With r²SCAN+SOC, we obtain for tetragonal AgLiZr in P4/nmm, No. 129 an electronic density of states near the Fermi level (within about 0.2 eV) of 0.346 states/eV per atom.

With DFT-LDA, we obtain for La3YO in Pm-3m (at 2 GPa) an average volume per atom of 25.5 Å3/atom.

With WC, we obtain for monoclinic AlLu2ScO6 in C2/m, No. 12 a calculated minimum vertical band gap of 3.806 eV.

Calculations on PtSeTe in P-3m1 with HSE06+D3(BJ) yield an average volume per atom of 20.9 Å3/atom.

With vdW-DF-cx, we obtain for Cd4Te3O in P-43m (remark: doubtful: it includes the strain energy of another functional's geometry) a formation energy from the elements of -0.41 eV atom⁻¹.

Calculations on Mo2RuAl in Immm with MACE-MPA-0 (machine-learned potential) yield an average volume per atom of 14.8 Å3/atom.

Calculations on LiGaS2 in I-42d with DFT (PBEsol) yield a CBM effective mass of 0.33 m₀.

Calculations on TiClI3 in P63mc (at 3 GPa) with rVV10 yield an average volume per atom of 33.7 Å3/atom.

With r2SCAN meta-GGA, we obtain for cubic HfCa6Se8 in Fm-3m, No. 225 a mh* (harmonic average over directions) of 0.525 m₀ and a highest Gamma-point phonon wavenumber of the calculated cell of 264.6 cm⁻¹.

With MS-B86bl, we obtain for hexagonal CuMo2C in P6_3/mmc, No. 194 (using the Nb2CuC cell parameters) an electronic density of states near the Fermi level (within about 0.2 eV) of 0.551 states/eV per atom.

With HSE06 hybrid DFT, we obtain for tetragonal indium(III) oxide in P-42_1c, No. 114 a calculated Eg of 2.39 eV. Experiment gives In2O3 (bixbyite, Ia-3) a band gap of 2.9 eV.

With GFN1-xTB (tight binding), we obtain for orthorhombic ordered In0.2Al0.8P in Imm2, No. 44 a bulk modulus B of 69 GPa.

With optB88-vdW, we obtain for orthorhombic AlIn2BAs4 in Amm2, No. 38 an average volume per atom of 23.7 Å3/atom.

With PET-MAD-S 1.6+D3(BJ) (machine-learned potential), we obtain for Al4PAs3 in P-4m2 (+3% biaxial strain in the (001) plane) an average volume per atom of 22.6 Å3/atom.

With HSE06 hybrid DFT, we obtain for TlSnI3 in R-3 a formation energy from the elements of -0.69 eV atom⁻¹.

Calculations on hexagonal ZnRbAs in P6_3/mmc, No. 194 with r²SCANh yield a calculated Eg of 1.20 eV.

Calculations on tetragonal BeCN2 in I-4m2, No. 119 (P = 10 GPa) with WC yield a calculated Eg of 3.47 eV.

With MACE-MPA-0 (machine-learned potential), we obtain for trigonal Ta3NaRb2O9 in P-3m1, No. 164 (remark: without LO-TO splitting) a highest phonon wavenumber at q = 0 (without LO–TO splitting) of 869 cm⁻¹.

Calculations on Heusler ScCu2In in Fm-3m (+2% biaxial strain in the (001) plane) with HSE06 hybrid DFT yield a calculated Eg of 0.00 eV.

With DFT-LDA, we obtain for trigonal BaLi2Te2 in P-3m1, No. 164 a calculated Eg of 1.93 eV.

With HSEsol, we obtain for tetragonal Pd2Ta in I4/mmm, No. 139 a calculated Eg of 0.00 eV.

Calculations on MnPbO3 in R-3 with MACE-MPA-0 (machine-learned potential) yield an average volume per atom of 16.9 Å3/atom.

Calculations on orthorhombic sulphuryl chloride in Fdd2, No. 43 (P = 6 GPa) with vdW-DF-cx (remark: without LO-TO splitting) yield a highest phonon wavenumber at q = 0 (without LO–TO splitting) of 1332 cm⁻¹.

Calculations on trigonal Sn3ZrS7Se in P3m1, No. 156 with r²SCAN+rVV10 yield a minimum optical phonon frequency ω_min at the Γ point (imaginary modes negative) of 18.15 cm⁻¹.

With DFT (PBEsol), we obtain for orthorhombic molybdenum diphosphide in Cmc2_1, No. 36 (uniaxial ε_[100] = -1.5%, ε⊥ = 0) (remark: without LO-TO splitting) a highest phonon wavenumber at q = 0 (without LO–TO splitting) of 535 cm⁻¹.

Calculations on monoclinic Bi2PtPdSr2 in Pc, No. 7 with DFT (PBEsol) yield a minimum optical phonon frequency ω_min at the Γ point (imaginary modes negative) of 26.88 cm⁻¹.

Calculations on trigonal MgBaSbH in P3m1, No. 156 with r2SCAN meta-GGA yield an a of 4.759 Å, a unit cell dimension c of 5.259 Å, a ρ of 4.578 g/cc and a mean nearest-neighbour distance of 2.346 Å.

With DFT (PBEsol), we obtain for monoclinic ordered In0.5Al1.5O3 in Cm, No. 8 a mh* (harmonic average over directions) of 2.863 m₀, a Voigt–Reuss–Hill shear modulus of 76.05 GPa, a Young's modulus (Voigt–Reuss–Hill average) of 198.0 GPa, a VRH Poisson's ratio of 0.301, a longitudinal sound speed in the polycrystalline material of 7.644 km/s and a polycrystalline shear wave velocity of 4.074 km/s.

Calculations on MgZn2S2Se in P3m1 (-0.5% biaxial strain in the (0001) plane) with PET-OMat-S (machine-learned potential) yield an average volume per atom of 22.2 Å3/atom.

With DFT (PBEsol), we obtain for hexagonal Al2Ni3Ca in P6/mmm, No. 191 (remark: without LO-TO splitting) a highest phonon wavenumber at q = 0 (without LO–TO splitting) of 397 cm⁻¹.

With DFT (PBEsol), we obtain for tetragonal ordered Ti0.5Hf0.5Ga3 in P4/mmm, No. 123 a ρ(300 K) of 18.0 μΩ-cm.

With BEEF-vdW, we obtain for beta1-trinickel silicide an electronic density of states near the Fermi level (within about 0.2 eV) of 0.597 states/eV per atom and an average band velocity magnitude at EF of 1.428 10⁵ m/s.